Formula  Functional  Remark  Formation energy [eV/atom]
amorphous Ge31Te41.4Se27.6  r2SCAN+D3  a learned potential made the glass  -0.039
amorphous 52.7Al2O3·38.2SrO·9.2SiO2  DFT (r2SCAN)  a learned potential made the glass  -3.182
amorphous Ga8Si5As47Te8Se32  r2SCAN+D3  a learned potential made the glass  -0.094
amorphous 78SiO2·22Ta2O5  DFT (r2SCAN)  a learned potential made the glass  -2.923
amorphous 46Al2O3·33.6SiO2·20.4SrO  DFT (r2SCAN)  a learned potential made the glass  -3.130
amorphous Si71La29 oxynitride with 28% N  DFT (r2SCAN)  a learned potential made the glass  -2.592
amorphous 90.7SiO2·4.9Ta2O5·4.4Y2O3  DFT (r2SCAN)  a learned potential made the glass  -2.969
amorphous Mg46Si29Al14Ta11 oxide  DFT (r2SCAN)  a learned potential made the glass  -2.953
amorphous 41.8Al2O3·58.2SiO2  DFT (r2SCAN)  a learned potential made the glass  -3.016
amorphous As19Ge6Se75  r2SCAN+D3  a learned potential made the glass  -0.022
amorphous Si0.79Mg0.21O1.583N0.138  DFT (r2SCAN)  a learned potential made the glass  -2.726
amorphous 51SrO·44.8SiO2·4.2La2O3  DFT (r2SCAN)  a learned potential made the glass  -3.210
amorphous 85.7SiO2·10.9Y2O3·3.4Al2O3  DFT (r2SCAN)  a learned potential made the glass  -3.072
amorphous Al0.54Si0.46O1.603N0.084  DFT (r2SCAN)  a learned potential made the glass  -2.889
amorphous Ge9Si14Se77  r2SCAN+D3  a learned potential made the glass  -0.207
amorphous 86.4SiO2·13.6Y2O3  DFT (r2SCAN)  a learned potential made the glass  -3.098
amorphous Si74Al17Ti9 oxide  DFT (r2SCAN)  a learned potential made the glass  -2.953
amorphous Ge27Se73  r2SCAN+D3  a learned potential made the glass  -0.143
amorphous 27.6La2O3·50.7SiO2·14.2Al2O3·7.5Ta2O5  DFT (r2SCAN)  a learned potential made the glass  -3.292
amorphous 57.7MgO·39.2SiO2·3.1Al2O3  DFT (r2SCAN)  a learned potential made the glass  -2.934
amorphous Sb17Te83  r2SCAN+D3  a learned potential made the glass  0.056
amorphous La54Si46 oxynitride with 8% N  DFT (r2SCAN)  a learned potential made the glass  -3.219
amorphous Si0.91Sc0.09O1.146N0.539  DFT (r2SCAN)  a learned potential made the glass  -2.282
amorphous Ge22Si11Te67  r2SCAN+D3  a learned potential made the glass  0.042